Calculated properties

## ordered GeSe0.25S0.75 [P-1, no. 2], germanium-site neodymium, site 2i at 0.38 0.25 0.88, in the growth that favours it most
r2SCAN+rVV10 with HSE06 band edges results
remark: further charges may be stable
formation energy with Fermi level in mid gap: 1.18 eV

## Ga4SnO7 [No. 31], Sb_{Sn} center, growth conditions most conducive to defect formation
r2SCAN with HSE06 band edges results
remark: further charges may be stable
formation energy with Fermi level in mid gap: 0.99 eV

## Be2Si2As3P [C2], As vacancy, site 4c at 0.25 0.26 0.77, in the growth that favours it most
r2SCAN with HSE06 band edges results
formation energy with Fermi level in mid gap: 2.67 eV

## ordered GeSe0.5S0.5 [No. 26], N_{S} center, growth conditions most conducive to defect formation
r2SCAN+rVV10 with HSE06 band edges results
remark: further charges may be stable
formation energy with Fermi level in mid gap: 1.84 eV

## dysprosium niobate [No. 88], Va_{O} center, growth conditions most conducive to defect formation
r2SCAN with HSE06 band edges results
remark: further charges may be stable
formation energy with Fermi level in mid gap: -0.06 eV

## Li2O [Pnma], Li vacancy, site 4c at 0.01 0.25 0.16, in the growth that favours it most
r2SCAN with HSE06 band edges results
remark: further charges may be stable
formation energy with Fermi level in mid gap: -1.65 eV

## Cd2GeP4 [No. 62], H_{i} center, growth conditions most conducive to defect formation
r2SCAN with HSE06 band edges results
formation energy with Fermi level in mid gap: 1.33 eV

## indium fluoride [No. 167], Li_{i} center, growth conditions most conducive to defect formation
r2SCAN with HSE06 band edges results
remark: further charges may be stable
formation energy with Fermi level in mid gap: -2.09 eV

## ordered Mg0.5Zn0.5S [No. 115], Al_{Mg} center, growth conditions most conducive to defect formation
r2SCAN with HSE06 band edges results
formation energy with Fermi level in mid gap: -0.61 eV

## Ba2CaTe3 [No. 164], La_{Ba} center, growth conditions most conducive to defect formation
r2SCAN+rVV10 with HSE06 band edges results
formation energy with Fermi level in mid gap: -0.75 eV

## Ca3N2 [R-3c], Co on Ca's site, in the growth that favours it most
r2SCAN with HSE06 band edges results
formation energy with Fermi level in mid gap: 1.55 eV

## titanium disulfide [No. 166], H_{i} center, growth conditions most conducive to defect formation
r2SCAN+rVV10 with HSE06 band edges results
formation energy with Fermi level in mid gap: 0.70 eV

## kyawthuite (BiSbO4) [C2/c], interstitial O, in the growth that favours it most
r2SCAN with HSE06 band edges results
formation energy with Fermi level in mid gap: 3.52 eV

## β-lead(II) oxide, Cl_{O} center, growth conditions most conducive to defect formation
r2SCAN+rVV10 with HSE06 band edges results
formation energy with Fermi level in mid gap: 1.02 eV

## SrSi7P10 [P1], O on P's site, site 1a at 0.55 0.16 0.91, in the growth that favours it most
r2SCAN with HSE06 band edges results
formation energy with Fermi level in mid gap: 0.50 eV

## CuScS2 [No. 156], S_{i} center, growth conditions most conducive to defect formation
r2SCAN with HSE06 band edges results
remark: further charges may be stable
formation energy with Fermi level in mid gap: 2.46 eV

## CaGaO(BO3) [Ccc2], interstitial O, in the growth that favours it most
r2SCAN with HSE06 band edges results
formation energy with Fermi level in mid gap: 2.68 eV

## Cd4Te3S [Pmn21], N on S's site, in the growth that favours it most
r2SCAN+rVV10 with HSE06 band edges results
formation energy with Fermi level in mid gap: 2.51 eV

## Sc3GaTe6 [No. 36], Te_{Ga} center, growth conditions most conducive to defect formation
r2SCAN+rVV10 with HSE06 band edges results
remark: further charges may be stable
formation energy with Fermi level in mid gap: 0.68 eV

## sphene (calcium titanium silicate) [No. 15], Pr_{Ca} center, growth conditions most conducive to defect formation
r2SCAN with HSE06 band edges results
remark: further charges may be stable
formation energy with Fermi level in mid gap: -1.83 eV

## Gd2S3-type yttrium oxide [No. 62], N_{O} center, 4c site at fractional coordinates (0.13, 0.25, 0.78), growth optimized for forming this defect
r2SCAN with HSE06 band edges results
formation energy with Fermi level in mid gap: 1.78 eV

## Ca2MgAs2 [Cmc21], La on Ca's site, site 4a at 0 0.2 0.34, in the growth that favours it most
r2SCAN+rVV10 with HSE06 band edges results
formation energy with Fermi level in mid gap: 0.11 eV

## ZnSn2O5 [No. 63], Va_{Zn} center, growth conditions most conducive to defect formation
r2SCAN with HSE06 band edges results
remark: further charges may be stable
formation energy with Fermi level in mid gap: 3.40 eV

## Ga4GeSb2Te [I-42m], Te vacancy, in the growth that favours it most
r2SCAN+rVV10 with HSE06 band edges results
remark: further charges may be stable
formation energy with Fermi level in mid gap: 2.47 eV

## PtSnSe [No. 29], N_{Se} center, growth conditions most conducive to defect formation
r2SCAN with HSE06 band edges results
formation energy with Fermi level in mid gap: 4.30 eV

## SrZn2Sb2 [No. 164], Sr_{Zn} center, growth conditions most conducive to defect formation
r2SCAN+rVV10 with HSE06 band edges results
formation energy with Fermi level in mid gap: 1.70 eV

## BiSb3Te6 [No. 166], Sb_{i} center, growth conditions most conducive to defect formation
r2SCAN+rVV10 with HSE06 band edges results
remark: further charges may be stable
formation energy with Fermi level in mid gap: 1.86 eV

## lithium boron nitride [No. 14], Va_{N} center, at (0.49, 0.2, 0.13), Wyckoff 4e, for the growth condition that minimizes the defect's E_f
r2SCAN with HSE06 band edges results
remark: further charges may be stable
formation energy with Fermi level in mid gap: 0.72 eV

## CdAlSbTe [R3m], Li on Cd's site, in the growth that favours it most
r2SCAN+rVV10 with HSE06 band edges results
formation energy with Fermi level in mid gap: 0.27 eV

## SrSnV2O8 [No. 15], Va_{O} center, 8f (0.23, 0.23, 0.21), growth conditions giving the lowest defect formation energy
r2SCAN with HSE06 band edges results
formation energy with Fermi level in mid gap: 1.25 eV

## LuBiO3 [No. 62], Bi_{i} center, growth conditions most conducive to defect formation
r2SCAN with HSE06 band edges results
remark: further charges may be stable
formation energy with Fermi level in mid gap: 6.21 eV

## wollastonite-type calcium metagermanate, O_{i} center, growth conditions most conducive to defect formation
r2SCAN with HSE06 band edges results
formation energy with Fermi level in mid gap: 2.11 eV